Computed values

TiGeSb (P4/nmm), neutral vacant Sb site, supercell size: 24 atoms; PBEsol; electronic density of states near the Fermi level (within about 0.4 eV) 0.595 states/eV per atom
Ni$_{3}$IrSi$_{4}$ (Pm), substitutional As on the Si site (site 4 of 4), substitution level 1/16; r2SCAN; electronic density of states near the Fermi level (within about 0.4 eV) 0.278 states/eV per atom
MnP-type nickel monogermanide; PBE; electronic density of states near the Fermi level (within about 0.4 eV) 0.339 states/eV per atom
FeIBr, 2D sheet; LDA; electronic density of states near the Fermi level (within about 0.4 eV) 1.140 states/eV per atom; spin polarization P close to the Fermi level -77.10 %; maximum local spin moment 3.356 Bohr magnetons
ScTiN$_{2}$ (P4/mmm), substitutional Al on the Sc site, substitution level 1/8; optB88-vdW; electronic density of states near the Fermi level (within about 0.4 eV) 0.294 states/eV per atom
LaPt$_{3}$Si (Pm), neutral vacant Si site, supercell size: 30 atoms; PBEsol; electronic density of states near the Fermi level (within about 0.4 eV) 0.401 states/eV per atom
A7 elemental antimony, Ge at a substitutional site, substitution level 1/32; PBEsol; electronic density of states near the Fermi level (within about 0.4 eV) 0.277 states/eV per atom
hcp iridium (P6$_{3}$/mmc), neutral interstitial Ir, supercell size: 36 atoms; PBEsol; electronic density of states near the Fermi level (within about 0.4 eV) 1.115 states/eV per atom
W$_{7}$Mo (P$\bar{4}$m2), substitutional Zr on the W site (site 2 of 3), dopant: Zr, 7.14%; PBEsol; electronic density of states near the Fermi level (within about 0.4 eV) 0.512 states/eV per atom
ThSc$_{3}$As$_{4}$ (Pm$\bar{3}$m); SCAN; electronic density of states near the Fermi level (within about 0.4 eV) 0.258 states/eV per atom; enthalpy of mixing ΔH$_{mix}$ from the Fm$\bar{3}$m end members ThAs and ScAs 77.61 meV atom⁻¹
TiVI$_{6}$ (P$\bar{3}$1m); PBE; electronic density of states near the Fermi level (within about 0.4 eV) 0.661 states/eV per atom; spin polarization P close to the Fermi level 59.74 %; maximum local spin moment 2.182 Bohr magnetons
IrCo$_{2}$ (P$\bar{3}$m1), substitutional Ni on the Ir site, 12.5% Ni doping, -0.8% biaxial strain in the (0001) plane; LDA; electronic density of states near the Fermi level (within about 0.4 eV) 1.163 states/eV per atom; spin polarization P close to the Fermi level -14.69 %; cell spin magnetic moment 25.39 Bohr magnetons; maximum local spin moment 1.596 Bohr magnetons
TiOHCl (Pmm2); r2SCAN; electronic density of states near the Fermi level (within about 0.4 eV) 0.201 states/eV per atom; spin polarization P close to the Fermi level 38.23 %; maximum local spin moment 1.362 Bohr magnetons
Sr2Ni2SiGe (Pmm2), neutral Ni vacancy (next to 1 Ge and 2 Si), 24-atom cell; r2SCAN; electronic density of states near the Fermi level (within about 0.4 eV) 0.744 states/eV per atom
CaCdPb (P$\bar{6}$2m), substitutional Sc on the Ca site, dopant: Sc, 16.7%; r2SCAN; electronic density of states near the Fermi level (within about 0.4 eV) 0.256 states/eV per atom
HfZr$_{2}$MoB$_{8}$ (Pmmm), neutral vacant B site (site 1 of 2), supercell size: 24 atoms; TPSS; electronic density of states near the Fermi level (within about 0.4 eV) 0.187 states/eV per atom
tetrapalladium sulfide (P$\bar{4}$2$_{1}$c), neutral Pd antisite on the S site, supercell size: 40 atoms; PBE; electronic density of states near the Fermi level (within about 0.4 eV) 0.698 states/eV per atom
NbSTe (P$\bar{6}$m2); PBE+D3(BJ) (remark: doubtful); electronic density of states near the Fermi level (within about 0.4 eV) 0.841 states/eV per atom
W$_{3}$Fe$_{3}$Ge$_{2}$ (Pmmm); rSCAN; electronic density of states near the Fermi level (within about 0.4 eV) 0.569 states/eV per atom; spin polarization P close to the Fermi level -6.92 %; maximum local spin moment 2.724 Bohr magnetons
C1b NiMnSb, substitutional Cu on the Ni site, dopant: Cu, 12.5%; PBEsol; electronic density of states near the Fermi level (within about 0.4 eV) 0.300 states/eV per atom; cell spin magnetic moment 33 Bohr magnetons; maximum local spin moment 3.630 Bohr magnetons
Zr$_{2}$CSn MAX phase (P6$_{3}$/mmc), substitutional B on the C site, substitution level 1/8; PW91; electronic density of states near the Fermi level (within about 0.4 eV) 0.384 states/eV per atom
Mo$_{3}$Fe$_{3}$Al$_{2}$C$_{2}$ (P$\bar{4}$m2); PBE; electronic density of states near the Fermi level (within about 0.4 eV) 0.835 states/eV per atom; spin polarization P close to the Fermi level -24.05 %; Hill-averaged shear modulus G$_{H}$ 94.80 GPa; E$_{Hill}$ 246.9 GPa; elastic constant C$_{11}$ 396.2 GPa; elastic constant C$_{12}$ 110.8 GPa
CsRbW$_{4}$O$_{12}$ (F$\bar{4}$3m); PBE; electronic density of states near the Fermi level (within about 0.4 eV) 0.506 states/eV per atom
orthorhombic platinum monosilicide (Pnma), substitutional Al on the Si site, dopant: Al, 25%; WC; electronic density of states near the Fermi level (within about 0.4 eV) 0.211 states/eV per atom
HfWCN (P3m1); PBE; electronic density of states near the Fermi level (within about 0.4 eV) 0.372 states/eV per atom
CoAl$_{3}$ (Pm$\bar{3}$m); PBE; electronic density of states near the Fermi level (within about 0.4 eV) 0.401 states/eV per atom
PbSi$_{3}$C$_{3}$Sn (Pm); LDA; electronic density of states near the Fermi level (within about 0.4 eV) 0.244 states/eV per atom
PtBi2 (P31m), Pd substituting for Pt, 1 in 9; PBE (remark: doubtful: the average over energy may be far from the value at the Fermi level itself, and can even change the other way); electronic density of states near the Fermi level (within about 0.4 eV) 0.436 states/eV per atom
LiPt (P-6m2), neutral Pt vacancy, 36-atom cell; PBE (remark: doubtful); electronic density of states near the Fermi level (within about 0.4 eV) 0.355 states/eV per atom
Co3Cu2AgSn2 (Pmm2); PBE; electronic density of states near the Fermi level (within about 0.4 eV) 0.918 states/eV per atom; spin polarization P close to the Fermi level -46.76 %; maximum local spin moment 1.260 Bohr magnetons
TaNbW$_{2}$ (P2/m), substitutional Zr on the Nb site, dopant: Zr, 25%; PBE; electronic density of states near the Fermi level (within about 0.4 eV) 0.801 states/eV per atom
LuBa$_{2}$Cu$_{3}$O$_{6}$ (P4/mmm), neutral vacant O site (5-fold site), supercell size: 48 atoms; r²SCAN+rVV10; electronic density of states near the Fermi level (within about 0.4 eV) 0.192 states/eV per atom